Computed values

PBE0-D3(BJ)//ωB97X-D3(BJ) predicts that the gas-phase dissociative electron attachment e⁻ + GaMe2(NH2) → GaMe2 + NH2⁻ (remark: not checked against measurements) has a thermochemical threshold at 0 K of 3.31 eV.
RPBE//rev-vdW-DF2 gives the (2 1 0) facet of nickel disilicide (space group #225) (outer planes as cut: Ni/Si2/Ni/Si2 at depths of 0.0/0.6/1.2/1.8 Å) (remark: not checked against measurements) a surface energy per unit area (at mid-range chemical potentials) of 1.2 J m⁻².